First-principles data

Crystal  Case  Method  Remark  Shortest O–Al bond length [Å]  Length of the longest oxygen–aluminum bond [Å]  O–Ru bond length to the adsorbate [Å]  Acceptor···H separation in the H bond accepted from O–H [Å]
hydroxylated α-Al2O3(0001), with 15.3 bridging OH per nm²  surface O atom (bonded to 2 Al, and to Ru of the adsorbate; accepting an H bond from O; 0.1 Å below the adsorbate-free surface's top heavy atom) beside the adsorbed product of the step O-H* + RuCp2 → O-Ru(C5H5)* + CpH, coverage 0.73 per nm²  r2SCAN+rVV10  the product may have lower forms  1.77  1.84  2.07  2.14